Relaxed structures from a DFT study of Be on Pt's site at the coherent twin boundary on (111) in Pt (Fm-3m)

They can include metastable forms and reference structures, such as a clean host or a free molecule. Learned potentials proposed many of the starting structures, and made any amorphous part.

A guest at one site (BePt191), relaxed in r2SCAN:
192
Lattice="8.3613 -4.8274 0 0 9.6548 0 0 0 36.4897" pbc="T T T"
Pt 5.573 -3.217 2.244
Pt 6.967 -0.803 2.243
Pt 6.967 4.024 2.242
Pt -0.001 6.438 2.244
Pt 2.786 6.437 2.242
Pt 1.394 -0.799 2.262
Pt 4.179 -0.8 2.262
Pt 0.003 1.609 2.262
Pt 2.786 1.61 2.291
Pt 5.57 1.609 2.262
Pt 1.396 4.021 2.262
Pt 4.177 4.021 2.262
Pt 2.786 -1.6 4.531
Pt 5.581 -1.61 4.522
Pt 6.972 0.8 4.522
Pt 0.006 3.216 4.531
Pt 5.566 3.216 4.531
Pt 8.352 3.218 4.522
Pt 1.394 5.641 4.522
Pt 4.177 5.641 4.522
Pt 6.961 5.628 4.522
Pt 1.393 0.807 4.575
Pt 4.179 0.806 4.575
Pt 2.786 3.219 4.575
Pt 4.185 -2.381 6.797
Pt 6.99 -2.433 6.797
Pt 5.604 -0.017 6.798
Pt 6.942 2.394 6.797
Pt 0.028 4.819 6.797
Pt 5.542 4.82 6.797
Pt 8.327 4.811 6.798
Pt 2.785 4.866 6.798
Pt 1.385 7.274 6.797
Pt 2.785 0.041 6.875
Pt 1.426 2.396 6.876
Pt 4.144 2.396 6.875
Pt 5.571 -3.216 9.086
Pt 6.988 -0.816 9.086
Pt 1.407 -0.736 9.086
Pt 4.161 -0.736 9.086
Pt 0.062 1.593 9.086
Be 2.782 1.613 9.082
Pt 5.506 1.593 9.086
Pt 8.358 1.612 9.086
Pt 1.44 3.978 9.086
Pt 4.129 3.978 9.086
Pt 6.941 4.012 9.086
Pt 2.784 6.466 9.086
Pt 2.785 0.042 11.297
Pt 1.426 2.396 11.296
Pt 4.144 2.396 11.297
Pt 4.185 -2.381 11.375
Pt 6.989 -2.433 11.375
Pt 5.604 -0.017 11.374
Pt 6.942 2.394 11.375
Pt 0.028 4.819 11.375
Pt 5.542 4.82 11.375
Pt 8.327 4.811 11.374
Pt 2.785 4.867 11.374
Pt 1.385 7.274 11.375
Pt 2.785 -1.599 13.641
Pt 5.581 -1.609 13.65
Pt 1.393 0.807 13.597
Pt 4.178 0.807 13.597
Pt 6.972 0.8 13.65
Pt 0.005 3.216 13.641
Pt 2.785 3.219 13.597
Pt 5.566 3.216 13.641
Pt 8.352 3.218 13.65
Pt 1.394 5.642 13.65
Pt 4.177 5.642 13.65
Pt 6.96 5.628 13.65
Pt 5.573 -3.217 15.928
Pt 1.393 -0.799 15.91
Pt 4.179 -0.799 15.91
Pt 6.967 -0.803 15.929
Pt 0.003 1.609 15.91
Pt 2.786 1.61 15.881
Pt 5.569 1.609 15.91
Pt 8.36 1.611 15.928
Pt 1.395 4.021 15.91
Pt 4.177 4.021 15.91
Pt 6.967 4.024 15.93
Pt 2.786 6.438 15.93
Pt 4.181 -2.411 18.202
Pt 6.969 -2.414 18.202
Pt 0 0.001 18.195
Pt 2.787 0.003 18.183
Pt 5.574 0.001 18.194
Pt 1.395 2.414 18.182
Pt 4.178 2.414 18.183
Pt 6.966 2.413 18.202
Pt 0.002 4.828 18.202
Pt 2.787 4.828 18.195
Pt 5.572 4.828 18.202
Pt 1.393 7.244 18.202
Pt 6.968 -4.023 20.479
Pt 2.787 -1.606 20.475
Pt 5.576 -1.608 20.479
Pt 1.394 0.805 20.465
Pt 4.181 0.805 20.465
Pt 6.969 0.804 20.479
Pt 0.002 3.218 20.475
Pt 2.787 3.219 20.465
Pt 5.573 3.218 20.475
Pt 8.36 3.219 20.479
Pt 1.395 5.633 20.479
Pt 4.18 5.633 20.479
Pt 2.788 1.609 22.743
Pt 5.575 -3.218 22.757
Pt 1.394 -0.803 22.75
Pt 4.182 -0.803 22.75
Pt 6.971 -0.805 22.755
Pt 0.002 1.608 22.75
Pt 5.574 1.608 22.75
Pt 1.396 4.023 22.75
Pt 4.18 4.023 22.75
Pt 6.967 4.022 22.755
Pt 0.001 6.437 22.757
Pt 2.788 6.439 22.755
Pt 4.182 -2.413 25.028
Pt 6.97 -2.415 25.028
Pt 0.002 0 25.026
Pt 2.789 0.001 25.024
Pt 5.576 0 25.026
Pt 1.396 2.413 25.023
Pt 4.181 2.413 25.024
Pt 6.968 2.413 25.028
Pt 0.003 4.827 25.028
Pt 2.789 4.827 25.026
Pt 5.575 4.827 25.028
Pt 1.395 7.242 25.028
Pt 6.97 -4.023 27.331
Pt 2.79 -1.61 27.331
Pt 5.576 -1.61 27.331
Pt 1.396 0.804 27.331
Pt 4.183 0.804 27.331
Pt 6.97 0.804 27.331
Pt 0.002 3.218 27.331
Pt 2.79 3.218 27.331
Pt 5.577 3.218 27.331
Pt 1.396 5.631 27.331
Pt 4.183 5.631 27.331
Pt 0.003 8.045 27.331
Pt 4.183 -2.413 29.634
Pt 6.971 -2.415 29.634
Pt 0.002 0 29.636
Pt 2.789 0.001 29.638
Pt 5.576 0 29.636
Pt 1.396 2.413 29.638
Pt 4.182 2.413 29.638
Pt 6.969 2.413 29.634
Pt 0.003 4.827 29.634
Pt 2.789 4.827 29.636
Pt 5.575 4.827 29.634
Pt 1.395 7.242 29.634
Pt 5.575 -3.218 31.905
Pt 1.394 -0.803 31.911
Pt 4.182 -0.803 31.911
Pt 6.971 -0.806 31.907
Pt 0.002 1.608 31.912
Pt 2.788 1.609 31.919
Pt 5.574 1.608 31.911
Pt 1.396 4.022 31.912
Pt 4.18 4.022 31.911
Pt 6.967 4.022 31.907
Pt 0.001 6.437 31.905
Pt 2.788 6.439 31.907
Pt 6.968 -4.024 34.183
Pt 2.788 -1.607 34.186
Pt 5.576 -1.609 34.183
Pt 1.394 0.805 34.197
Pt 4.181 0.805 34.197
Pt 6.969 0.804 34.183
Pt 0.003 3.217 34.187
Pt 2.788 3.219 34.197
Pt 5.573 3.217 34.186
Pt 1.395 5.633 34.183
Pt 4.181 5.633 34.183
Pt -0.001 8.046 34.183
Pt 4.181 -2.411 36.46
Pt 6.969 -2.414 36.46
Pt 0 0.001 36.467
Pt 2.787 0.003 36.479
Pt 5.574 0.001 36.467
Pt 1.395 2.413 36.479
Pt 4.179 2.413 36.479
Pt 6.966 2.413 36.46
Pt 0.002 4.827 36.46
Pt 2.787 4.828 36.467
Pt 5.572 4.827 36.46
Pt 1.393 7.244 36.46

A guest at one site (BePt191), relaxed in r2SCAN:
192
Lattice="8.3613 -4.8274 0 0 9.6548 0 0 0 36.4897" pbc="T T T"
Pt 8.359 -4.826 0.004
Pt 4.184 -0.808 2.248
Pt 6.967 -0.796 2.248
Pt 5.565 1.608 2.248
Pt 1.39 4.031 2.248
Pt 4.173 4.02 2.248
Pt 2.792 6.436 2.248
Pt 5.576 -3.219 2.253
Pt 8.359 -3.217 2.289
Pt 1.391 -0.803 2.289
Pt 2.781 1.608 2.253
Pt 8.359 1.615 2.253
Pt 6.966 4.024 2.289
Pt 2.811 -1.623 4.522
Pt 5.605 -1.621 4.528
Pt 8.359 -1.577 4.522
Pt 4.15 0.784 4.528
Pt 6.961 0.842 4.528
Pt 2.752 3.206 4.528
Pt 5.546 3.205 4.522
Pt 4.207 5.612 4.528
Pt 1.396 5.669 4.528
Pt 7.005 -4.044 4.589
Pt 1.351 0.783 4.589
Pt 8.359 3.266 4.589
Pt 6.999 -2.464 6.782
Pt 4.184 -2.416 6.778
Pt 2.723 -0.001 6.782
Pt 5.572 0.002 6.774
Pt 8.359 0.008 6.778
Pt 1.358 2.363 6.782
Pt 4.172 2.412 6.778
Pt 6.994 2.47 6.782
Pt 2.785 4.829 6.774
Pt 5.634 4.826 6.782
Pt 1.363 7.297 6.782
Be 0.001 0.004 6.899
Pt 8.359 -3.245 9.013
Pt 1.367 -0.789 9.014
Pt 6.989 4.038 9.013
Pt 5.546 -3.202 9.075
Pt 4.157 -0.782 9.06
Pt 6.958 -0.832 9.06
Pt 2.81 1.625 9.075
Pt 5.601 1.619 9.06
Pt 8.359 1.581 9.075
Pt 1.399 3.995 9.06
Pt 4.2 4.045 9.06
Pt 2.756 6.446 9.06
Pt 8.359 -4.826 11.341
Pt 4.173 -2.409 11.365
Pt 6.967 -2.419 11.363
Pt 2.778 0.003 11.363
Pt 5.572 0.001 11.365
Pt 8.359 -0.005 11.365
Pt 1.39 2.409 11.363
Pt 4.184 2.418 11.366
Pt 6.97 2.42 11.363
Pt 2.785 4.829 11.365
Pt 5.578 4.831 11.363
Pt 1.386 7.247 11.363
Pt 6.966 -4.022 13.633
Pt 2.785 -1.608 13.637
Pt 5.571 -1.607 13.644
Pt 8.359 -1.607 13.636
Pt 1.39 0.806 13.633
Pt 4.179 0.807 13.644
Pt 6.965 0.805 13.644
Pt 2.786 3.22 13.644
Pt 5.571 3.219 13.637
Pt 8.359 3.22 13.633
Pt 1.391 5.632 13.644
Pt 4.177 5.634 13.644
Pt 5.572 -3.217 15.918
Pt 8.359 -3.217 15.911
Pt 1.391 -0.803 15.911
Pt 4.178 -0.804 15.919
Pt 6.966 -0.804 15.919
Pt 2.784 1.61 15.918
Pt 5.572 1.611 15.919
Pt 8.359 1.611 15.918
Pt 1.391 4.024 15.919
Pt 4.179 4.024 15.919
Pt 6.966 4.024 15.911
Pt 2.785 6.438 15.919
Pt 8.359 -4.826 18.192
Pt 4.179 -2.413 18.198
Pt 6.966 -2.413 18.194
Pt 2.784 0.001 18.195
Pt 5.572 0.001 18.199
Pt 8.359 0.002 18.198
Pt 1.391 2.415 18.194
Pt 4.178 2.414 18.198
Pt 6.965 2.416 18.195
Pt 2.785 4.829 18.199
Pt 5.572 4.828 18.195
Pt 1.392 7.243 18.195
Pt 6.966 -4.022 20.473
Pt 2.785 -1.608 20.474
Pt 5.573 -1.608 20.476
Pt 8.359 -1.608 20.474
Pt 1.391 0.806 20.473
Pt 4.178 0.805 20.476
Pt 6.965 0.806 20.476
Pt 2.784 3.219 20.476
Pt 5.572 3.219 20.474
Pt 8.359 3.22 20.473
Pt 1.391 5.634 20.476
Pt 4.179 5.633 20.476
Pt 5.573 -3.217 22.752
Pt 8.359 -3.217 22.752
Pt 1.391 -0.803 22.752
Pt 4.178 -0.804 22.753
Pt 6.966 -0.804 22.753
Pt 2.785 1.61 22.752
Pt 5.572 1.61 22.753
Pt 8.359 1.611 22.752
Pt 1.391 4.024 22.753
Pt 4.179 4.024 22.753
Pt 6.966 4.024 22.752
Pt 2.785 6.438 22.753
Pt 8.359 -4.826 25.028
Pt 4.179 -2.412 25.026
Pt 6.966 -2.413 25.027
Pt 2.784 0.001 25.027
Pt 5.572 0.001 25.026
Pt 8.359 0.001 25.026
Pt 1.391 2.414 25.027
Pt 4.179 2.415 25.026
Pt 6.966 2.416 25.027
Pt 2.785 4.829 25.026
Pt 5.573 4.829 25.027
Pt 1.391 7.243 25.027
Pt 6.966 -4.021 27.334
Pt 2.785 -1.608 27.332
Pt 5.572 -1.608 27.329
Pt 8.359 -1.608 27.332
Pt 1.392 0.806 27.334
Pt 4.179 0.806 27.329
Pt 6.966 0.806 27.329
Pt 2.785 3.22 27.329
Pt 5.572 3.219 27.332
Pt 8.359 3.219 27.334
Pt 1.392 5.633 27.329
Pt 4.179 5.633 27.329
Pt 8.36 -4.826 29.642
Pt 4.181 -2.414 29.633
Pt 6.967 -2.413 29.637
Pt 2.784 0 29.637
Pt 5.572 0.001 29.631
Pt 8.36 0.004 29.633
Pt 1.39 2.415 29.637
Pt 4.177 2.414 29.633
Pt 6.965 2.416 29.637
Pt 2.785 4.829 29.631
Pt 5.573 4.828 29.637
Pt 1.392 7.244 29.637
Pt 5.574 -3.218 31.909
Pt 8.359 -3.217 31.917
Pt 1.392 -0.803 31.917
Pt 4.179 -0.804 31.906
Pt 6.966 -0.803 31.906
Pt 2.784 1.61 31.909
Pt 5.572 1.611 31.906
Pt 8.36 1.612 31.909
Pt 1.391 4.025 31.906
Pt 4.179 4.023 31.906
Pt 6.966 4.024 31.917
Pt 2.786 6.438 31.906
Pt 6.967 -4.022 34.195
Pt 2.786 -1.608 34.188
Pt 5.574 -1.608 34.182
Pt 8.359 -1.607 34.188
Pt 1.39 0.805 34.195
Pt 4.178 0.805 34.182
Pt 6.965 0.808 34.182
Pt 2.783 3.219 34.182
Pt 5.572 3.219 34.188
Pt 8.359 3.221 34.195
Pt 1.392 5.635 34.182
Pt 4.18 5.632 34.182
Pt 4.178 -2.412 36.455
Pt 6.968 -2.416 36.47
Pt 2.781 0.001 36.47
Pt 5.572 0.001 36.459
Pt 8.359 0 36.455
Pt 1.389 2.412 36.47
Pt 4.18 2.416 36.455
Pt 6.968 2.419 36.47
Pt 2.785 4.829 36.459
Pt 5.576 4.829 36.47
Pt 1.39 7.246 36.47

A guest at one site (BePt191), relaxed in r2SCAN:
192
Lattice="8.3613 -4.8274 0 0 9.6548 0 0 0 36.4897" pbc="T T T"
Pt 0 0.005 0.015
Pt 2.786 0.005 0.015
Pt 1.393 2.417 0.015
Pt 4.206 -0.815 2.25
Pt 6.942 4.012 2.25
Pt 1.393 -0.757 2.316
Pt 6.998 -0.812 2.258
Pt 0.038 1.591 2.315
Pt 2.749 1.591 2.315
Pt 5.548 1.593 2.258
Pt 8.356 1.646 2.258
Pt 4.15 4.015 2.258
Pt 1.393 4.057 2.25
Pt 5.6 6.42 2.258
Pt 2.792 6.473 2.258
Pt 7.028 -4.018 4.513
Pt 2.756 -1.553 4.513
Pt 5.573 -1.605 4.515
Pt 4.12 0.809 4.513
Pt 6.967 0.809 4.515
Pt 0.03 3.17 4.513
Pt 2.757 3.17 4.513
Pt 5.575 3.223 4.515
Pt 1.393 5.635 4.515
Pt 4.18 5.636 4.515
Pt 0.03 8.102 4.513
Be 1.393 0.81 4.57
Pt 0.038 0.026 6.708
Pt 2.749 0.026 6.708
Pt 1.393 2.374 6.708
Pt 6.941 -2.394 6.775
Pt 5.548 0.025 6.768
Pt 8.356 -0.029 6.768
Pt 4.207 2.433 6.775
Pt 6.999 2.43 6.768
Pt 2.792 4.798 6.768
Pt 5.6 4.853 6.768
Pt 1.393 7.215 6.775
Pt 4.149 7.257 6.768
Pt 1.393 -0.797 9.032
Pt 0.003 1.611 9.032
Pt 2.783 1.611 9.032
Pt 5.577 -3.219 9.077
Pt 4.192 -0.807 9.071
Pt 6.973 -0.8 9.077
Pt 5.571 1.608 9.077
Pt 8.358 1.618 9.077
Pt 1.393 4.041 9.071
Pt 4.175 4.027 9.077
Pt 6.956 4.02 9.071
Pt 2.79 6.445 9.077
Pt 4.184 -2.41 11.38
Pt 6.975 -2.414 11.37
Pt 0.001 0.005 11.354
Pt 2.786 0.005 11.354
Pt 5.576 0.001 11.38
Pt 1.393 2.416 11.354
Pt 4.173 2.414 11.37
Pt 6.964 2.417 11.38
Pt 0.001 4.835 11.38
Pt 2.785 4.835 11.38
Pt 5.571 4.829 11.38
Pt 1.393 7.254 11.37
Pt 6.969 -4.02 13.643
Pt 2.787 -1.603 13.643
Pt 1.393 0.809 13.632
Pt 4.179 0.807 13.643
Pt 0.002 3.222 13.643
Pt 2.785 3.222 13.643
Pt -0.001 8.052 13.643
Pt 5.577 -1.606 13.652
Pt 6.967 0.809 13.652
Pt 5.571 3.221 13.652
Pt 1.393 5.639 13.652
Pt 4.18 5.636 13.652
Pt 5.574 -3.214 15.925
Pt 1.393 -0.799 15.919
Pt 4.179 -0.799 15.923
Pt 6.968 -0.801 15.925
Pt 0.001 1.613 15.919
Pt 2.786 1.613 15.919
Pt 5.573 1.613 15.925
Pt 1.393 4.026 15.923
Pt 4.18 4.027 15.925
Pt 6.969 4.028 15.923
Pt 0 6.441 15.925
Pt 2.786 6.441 15.925
Pt 4.18 -2.409 18.203
Pt 6.968 -2.41 18.202
Pt 0 0.005 18.2
Pt 2.786 0.005 18.2
Pt 5.574 0.004 18.203
Pt 1.393 2.418 18.2
Pt 4.179 2.418 18.202
Pt 6.967 2.418 18.203
Pt 0 4.832 18.203
Pt 2.786 4.832 18.203
Pt 5.574 4.832 18.203
Pt 1.393 7.246 18.202
Pt 6.967 -4.019 20.481
Pt 2.787 -1.604 20.481
Pt 5.574 -1.605 20.481
Pt 1.393 0.809 20.479
Pt 4.18 0.809 20.481
Pt 6.967 0.809 20.482
Pt 0 3.223 20.481
Pt 2.786 3.223 20.481
Pt 5.573 3.223 20.481
Pt 1.393 5.637 20.481
Pt 4.18 5.636 20.482
Pt -0.001 8.051 20.481
Pt 5.574 -3.214 22.758
Pt 1.393 -0.8 22.758
Pt 4.18 -0.8 22.758
Pt 6.967 -0.8 22.758
Pt 0 1.614 22.758
Pt 2.786 1.614 22.758
Pt 5.573 1.614 22.758
Pt 1.393 4.027 22.758
Pt 4.18 4.027 22.758
Pt 6.967 4.027 22.758
Pt -0.001 6.442 22.758
Pt 2.786 6.442 22.758
Pt 4.18 -2.409 25.032
Pt 6.968 -2.41 25.033
Pt 0 0.005 25.034
Pt 2.786 0.005 25.034
Pt 5.573 0.005 25.032
Pt 1.393 2.418 25.034
Pt 4.179 2.418 25.033
Pt 6.967 2.419 25.032
Pt -0.001 4.832 25.032
Pt 2.786 4.832 25.032
Pt 5.574 4.832 25.032
Pt 1.393 7.247 25.033
Pt 6.967 -4.019 27.338
Pt 2.787 -1.604 27.338
Pt 5.574 -1.605 27.335
Pt 1.393 0.809 27.343
Pt 4.18 0.808 27.338
Pt 6.967 0.809 27.333
Pt 0 3.223 27.338
Pt 2.786 3.223 27.338
Pt 5.572 3.222 27.335
Pt 8.36 3.223 27.338
Pt 1.393 5.638 27.335
Pt 4.18 5.637 27.333
Pt 4.181 -2.409 29.638
Pt 6.968 -2.41 29.641
Pt -0.001 0.004 29.648
Pt 2.786 0.004 29.648
Pt 5.574 0.004 29.638
Pt 1.393 2.418 29.648
Pt 4.179 2.418 29.641
Pt 6.966 2.418 29.638
Pt 0 4.832 29.638
Pt 2.786 4.832 29.638
Pt 5.573 4.831 29.638
Pt 1.393 7.247 29.641
Pt 5.575 -3.215 31.911
Pt 1.393 -0.799 31.923
Pt 4.18 -0.8 31.916
Pt 6.969 -0.8 31.911
Pt 0.001 1.613 31.923
Pt 2.785 1.613 31.923
Pt 5.573 1.612 31.911
Pt 8.36 1.615 31.911
Pt 1.393 4.027 31.916
Pt 4.179 4.027 31.911
Pt 6.967 4.027 31.916
Pt 2.787 6.442 31.911
Pt 6.971 -4.019 34.197
Pt 2.785 -1.601 34.197
Pt 5.573 -1.604 34.182
Pt 1.393 0.809 34.218
Pt 4.176 0.808 34.197
Pt 6.967 0.809 34.186
Pt 0.002 3.219 34.197
Pt 2.784 3.219 34.197
Pt 5.575 3.223 34.182
Pt 1.393 5.635 34.182
Pt 4.18 5.636 34.186
Pt 0.001 8.054 34.197
Pt 4.187 -2.412 36.464
Pt 6.97 -2.411 36.469
Pt 5.579 0 36.464
Pt 4.177 2.416 36.469
Pt 6.961 2.416 36.464
Pt 0.001 4.838 36.464
Pt 2.785 4.838 36.464
Pt 5.569 4.827 36.464
Pt 1.393 7.249 36.469

A guest at one site (BePt191), relaxed in r2SCAN:
192
Lattice="8.3613 -4.8274 0 0 9.6548 0 0 0 36.4897" pbc="T T T"
Pt 2.788 0.044 0.039
Pt 1.432 2.393 0.039
Pt 4.144 2.393 0.039
Pt 5.575 -3.217 2.24
Pt 1.425 -0.752 2.238
Pt 4.151 -0.752 2.238
Pt 6.967 -0.803 2.239
Pt 0.061 1.611 2.238
Be 2.785 1.612 2.242
Pt 5.515 1.611 2.238
Pt 1.424 3.971 2.238
Pt 4.152 3.971 2.238
Pt 6.969 4.024 2.239
Pt 0.001 6.437 2.24
Pt 2.788 6.436 2.239
Pt 1.433 0.828 4.435
Pt 4.143 0.828 4.434
Pt 2.788 3.174 4.435
Pt 6.996 -4 4.496
Pt 5.542 -1.595 4.496
Pt 8.335 -1.593 4.503
Pt 6.941 0.827 4.496
Pt 5.602 3.235 4.503
Pt 1.389 5.598 4.496
Pt 4.187 5.598 4.496
Pt 2.788 8.015 4.503
Pt 0.033 8.059 4.496
Pt 2.788 0.001 6.734
Pt 1.394 2.415 6.734
Pt 4.181 2.415 6.734
Pt 6.962 -2.407 6.773
Pt 0.007 0.004 6.768
Pt 5.569 0.004 6.768
Pt 8.353 0.004 6.773
Pt 6.975 2.421 6.773
Pt 2.788 4.821 6.768
Pt 5.583 4.831 6.773
Pt 1.396 7.233 6.773
Pt 4.179 7.233 6.773
Pt 2.788 1.61 9.044
Pt 5.575 -3.217 9.076
Pt 1.392 -0.799 9.066
Pt 4.183 -0.799 9.066
Pt 6.976 -0.808 9.082
Pt 0.003 1.606 9.066
Pt 5.572 1.606 9.066
Pt 1.399 4.023 9.066
Pt 4.176 4.023 9.066
Pt 6.96 4.019 9.082
Pt 0.001 6.437 9.076
Pt 2.788 6.447 9.082
Pt 4.182 -2.41 11.378
Pt 6.97 -2.415 11.378
Pt 0 0.001 11.376
Pt 2.788 0.003 11.367
Pt 5.575 0.001 11.376
Pt 1.396 2.414 11.367
Pt 4.179 2.414 11.367
Pt 6.966 2.413 11.378
Pt 0.003 4.827 11.378
Pt 2.788 4.829 11.376
Pt 5.572 4.827 11.378
Pt 1.394 7.245 11.378
Pt 2.788 -1.608 13.649
Pt 1.395 0.806 13.645
Pt 4.18 0.806 13.645
Pt 0.001 3.219 13.649
Pt 2.788 3.218 13.645
Pt 5.574 3.219 13.649
Pt 6.969 -4.022 13.65
Pt 5.574 -1.608 13.65
Pt 6.968 0.806 13.65
Pt 1.394 5.632 13.65
Pt 4.181 5.632 13.65
Pt 0.001 8.047 13.65
Pt 5.575 -3.217 15.926
Pt 1.395 -0.803 15.926
Pt 4.181 -0.803 15.926
Pt 6.968 -0.804 15.926
Pt 0.001 1.61 15.926
Pt 2.788 1.61 15.924
Pt 5.574 1.61 15.926
Pt 1.395 4.023 15.926
Pt 4.181 4.023 15.926
Pt 6.969 4.024 15.926
Pt 0.001 6.437 15.926
Pt 2.788 6.437 15.926
Pt 4.182 -2.413 18.205
Pt 6.969 -2.413 18.205
Pt 0.001 0.001 18.204
Pt 2.788 0.001 18.204
Pt 5.575 0.001 18.204
Pt 1.394 2.414 18.204
Pt 4.181 2.414 18.204
Pt 6.969 2.414 18.205
Pt 0.001 4.828 18.205
Pt 2.788 4.828 18.204
Pt 5.575 4.828 18.205
Pt 1.394 7.242 18.205
Pt 6.969 -4.022 20.483
Pt 2.788 -1.608 20.484
Pt 5.575 -1.608 20.483
Pt 1.395 0.805 20.484
Pt 4.181 0.805 20.484
Pt 6.969 0.805 20.483
Pt 0.001 3.219 20.484
Pt 2.788 3.219 20.484
Pt 5.575 3.219 20.484
Pt 1.395 5.633 20.483
Pt 4.181 5.633 20.483
Pt 0.001 8.047 20.483
Pt 5.575 -3.218 22.76
Pt 1.395 -0.803 22.761
Pt 4.181 -0.803 22.761
Pt 6.969 -0.804 22.76
Pt 0.001 1.61 22.761
Pt 2.788 1.61 22.763
Pt 5.575 1.61 22.761
Pt 1.395 4.023 22.761
Pt 4.181 4.023 22.761
Pt 6.969 4.024 22.76
Pt 0.001 6.437 22.76
Pt 2.788 6.437 22.76
Pt 4.181 -2.413 25.033
Pt 6.969 -2.412 25.033
Pt 0.003 0.002 25.035
Pt 2.788 0.002 25.039
Pt 5.573 0.002 25.035
Pt 1.395 2.414 25.039
Pt 4.181 2.414 25.039
Pt 6.969 2.415 25.033
Pt 0 4.828 25.033
Pt 2.788 4.826 25.035
Pt 5.576 4.828 25.033
Pt 1.395 7.242 25.033
Pt 6.969 -4.022 27.336
Pt 2.788 -1.609 27.338
Pt 5.575 -1.609 27.336
Pt 1.394 0.805 27.347
Pt 4.182 0.805 27.347
Pt 6.969 0.805 27.336
Pt 0.001 3.219 27.338
Pt 2.788 3.219 27.347
Pt 5.575 3.219 27.338
Pt 1.394 5.633 27.336
Pt 4.182 5.633 27.336
Pt 0.001 8.046 27.336
Pt 4.182 -2.411 29.639
Pt 6.97 -2.414 29.639
Pt 0.001 0.001 29.644
Pt 5.575 0.001 29.644
Pt 6.967 2.413 29.639
Pt 0.003 4.828 29.639
Pt 2.788 4.828 29.644
Pt 5.573 4.828 29.639
Pt 1.394 7.244 29.639
Pt 2.788 0.002 29.652
Pt 1.396 2.414 29.652
Pt 4.18 2.414 29.652
Pt 5.575 -3.217 31.911
Pt 1.396 -0.8 31.922
Pt 4.18 -0.8 31.922
Pt 6.967 -0.803 31.907
Pt 0.005 1.61 31.922
Pt 2.788 1.61 31.944
Pt 5.571 1.61 31.922
Pt 1.397 4.02 31.922
Pt 4.179 4.02 31.922
Pt 6.97 4.024 31.907
Pt 0.001 6.437 31.911
Pt 2.788 6.436 31.907
Pt 2.788 -1.605 34.192
Pt 5.582 -1.611 34.187
Pt 1.395 0.806 34.228
Pt 4.181 0.806 34.228
Pt 6.974 0.801 34.187
Pt 0.004 3.217 34.192
Pt 2.788 3.219 34.228
Pt 5.572 3.217 34.192
Pt 8.355 3.217 34.187
Pt 1.396 5.64 34.187
Pt 4.18 5.64 34.187
Pt 6.963 5.628 34.187
Pt 4.187 -2.38 36.471
Pt 6.994 -2.434 36.471
Pt 5.601 -0.014 36.463
Pt 6.943 2.394 36.471
Pt 0.031 4.816 36.471
Pt 5.544 4.816 36.471
Pt 8.336 4.813 36.463
Pt 2.788 4.858 36.463
Pt 1.389 7.274 36.471
